- Mg4BeZnS4Se2 (Amm2): PBEsol (remark: doubtful: the cell and its end members may not have kept one structure) alloy formation enthalpy from the I4mm parent compounds Mg2ZnS2Se and Mg2BeS2Se 1.704 meV/atom